Calculated properties

Calculations on ordered W₀.₅Mo₀.₅Be₂ [P3̄m1] with r²SCAN yield a ΔE_f of -0.3 eV atom⁻¹. With r²SCAN, we obtain for Ga₃V₁₂P [Pmmm] a ΔE_f of -0.3 eV atom⁻¹. Calculations on Pd₃MnLa₂Sb₄ [P4̄m2] with r²SCAN yield a ΔE_f of -0.9 eV atom⁻¹. Calculations on PtNa₂Br₅ [Cmcm] with r2SCAN+rVV10 yield a ΔE_f of -1.0 eV atom⁻¹. Calculations on Nb₂Rb₄OS₁₀ [Pca2₁] with r2SCAN+rVV10 yield a ΔE_f of -1.2 eV atom⁻¹. Calculations on LaAu6In2 [Immm] with r²SCAN yield a ΔE_f of -0.4 eV atom⁻¹. Calculations on Rb₃HoB₂O₆ [P3̄m1] with r²SCAN yield a ΔE_f of -2.7 eV atom⁻¹. Calculations on PbRbIF₂ [Cmcm] with r²SCAN yield a ΔE_f of -2.2 eV atom⁻¹.